First-principles data

α-cristobalite SiO2(101) with a single-silanol density of 4.9 nm⁻², band of the O-H stretch of weakly hydrogen-bonded OH bonded to Si (one mode per cell) at the reacting site after the step O-H* + Hf(MeCp)2Me(OMe) → O-Hf(MeCp)Me(OMe)* + MeCpH, supercell cross-section 1.6 nm²
functional: r2SCAN+rVV10
remark: such values missed their lab check in r2SCAN+rVV10; the product may have lower forms
harmonic wavenumber: 3736 cm-1
harmonic wavenumber with D in place of H: 2722 cm-1

amorphous HfO2 with 6.7 F per nm², surface Hf atom (bonded to 3 O and 4 F, and to N of the adsorbate; 2.6 Å below the adsorbate-free surface's top heavy atom) beside intact adsorbed Hf(NMe2)4, coverage 0.84 per nm²
functional: r2SCAN ΔSCF on r2SCAN+rVV10 geometries
remark: its lab check passed, but had no case like this; one small patch, and a learned potential made the glass; the surface is metastable, as it has a lower form; less sure for a transition metal in a compound
core-level Hf 4f7/2 binding-energy shift (relative to the substrate's own line): 0.61 eV
initial-state part of the Hf 4f7/2 shift (relative to the substrate's own line): 0.58 eV
final-state (screening) part of the Hf 4f7/2 shift (relative to the substrate's own line): 0.03 eV

rearranged form of amorphous InGaZnO4 with OH, then modified (added HCl: 3.4 per nm²), recoil ejection of Cl from the surface, kick along the outward normal to the Cl atom, which has 1 Cl-Zn bond to the surface and is outermost, 1.16 nm² cell at 0 K, one trajectory after a recoil of 5.656 eV
functional: r2SCAN molecular dynamics
remark: the fragment may still share charge with the slab where its flight was stopped; a learned potential made the glass
gain in potential energy (at 89.8 fs): 3.79 eV

zinc-blende indium phosphide [F-43m], complex formed by a vacancy on the P sublattice and H at an interstitial site, charge +1, spin 1/2, about Cs symmetry, nucleus: In with 3 P at 2.56 to 2.60 Å, with the most spin
functional: r2SCAN on HSE06 geometries
remark: this charge is never the stable one
net spin on the atom (in its Voronoi cell): 0.399 electrons